DFT results

* MnSbS$_{2}$Br (C2/m): PBEsol net magnetic moment 1.00 μB per atom
* Cr$_{4}$Fe$_{3}$RuN$_{2}$ (chromium iron ruthenium nitride) (I4/mmm): PBE (remark: doubtful) net magnetic moment 0.23 μB per atom
* L12 Fe$_{3}$Ge(111) surface, 8.4 Å thick: r2SCAN net magnetic moment 1.92 μB per atom
* Fe(110) surface (Im$\bar{3}$m), 13.6 Å thick: WC net magnetic moment 2.08 μB per atom
* RhCo2 (Immm): LDA net magnetic moment 1.40 μB per atom
* Pd-Ni compound PdNi$_{2}$ (P$\bar{3}$m1), (10$\bar{1}$0) face, 4.6 Å thick: PBE net magnetic moment 0.63 μB per atom
* CdMnZnTe3 (Imm2), (010) surface, 8.8 Å film: LDA net magnetic moment 0.83 μB per atom
* rock-salt CrTe(001) surface, 11.4 Å thick: PBE net magnetic moment 2.00 μB per atom
* LiMnAs (lithium manganese arsenide) (P4/nmm), (100) face, 3.8 Å thick: PBEsol (remark: not the ground state) net magnetic moment 1.04 μB per atom
* FeAl (Pm-3m), (110) surface, 10.2 Å film: PBE+rVV10L net magnetic moment 0.64 μB per atom
* La-Co-Ni compound LaCo$_{4}$Ni (Cmmm): PBEsol net magnetic moment 0.95 μB per atom
* CdCuF$_{4}$ (cadmium copper fluoride) (I4/mcm): LDA+U net magnetic moment 0.17 μB per atom
* WRe$_{2}$S$_{6}$ (tungsten rhenium sulfide), two-dimensional (2D) nanosheet: PBE net magnetic moment 0.14 μB per atom
* L11 CoPt (R-3m), (11-20) surface, 9.3 Å film: LDA net magnetic moment 1.08 μB per atom
* Co-Pt-Ni compound Co$_{2}$PtNi$_{2}$ (R3m), (11$\bar{2}$0) face, 5.1 Å thick: r2SCAN net magnetic moment 1.15 μB per atom
* CrMnAs2, (010) film, about 12 Å thick (on the ordered crystal's own axes), with Mo for the outermost Cr: revPBE net magnetic moment 0.72 μB per atom
* Co, (111)-oriented film, approximately 10 Å thick, with Pt on the outermost Co sites: PBEsol net magnetic moment 1.10 μB per atom
* TaMoIr$_{2}$Si$_{2}$ (tantalum molybdenum iridium silicide) (Pmc2$_{1}$): PBEsol net magnetic moment 0.08 μB per atom
* Co-Cu-Al compound CoCuAl$_{2}$ (P4/mmm), (110) face, 12.2 Å thick: LDA net magnetic moment 0.00 μB per atom
* Ni-Cu compound NiCu (Pm$\bar{3}$m), (110) face, 7.9 Å thick: LDA net magnetic moment 0.16 μB per atom
* L10 NiFe (P4/mmm), (110) surface, 10.5 Å film: PBEsol net magnetic moment 1.68 μB per atom
* TiVO$_{4}$ (titanium vanadium oxide) (P$\bar{4}$2$_{1}$m), (100) face, 6.8 Å thick: r2SCAN net magnetic moment 0.17 μB per atom
* MnWO4 (P2/c), (001) surface, 5.0 Å film: PBE+U net magnetic moment 0.83 μB per atom
* NiNbO$_{4}$ (nickel niobium oxide) (P2/c), (001) face, 5.0 Å thick: optB88-vdW net magnetic moment 0.17 μB per atom